Calculated properties

At the HISS+SOC level, In2Te [Cmcm] (ε_biax = +2% in the (100) plane) shows a volume of 31.6 Å³/atom.
At the r2SCAN+D3(BJ) level, HfPt3S6Se2 [P3m1] shows an electron effective mass of 0.63 m_e.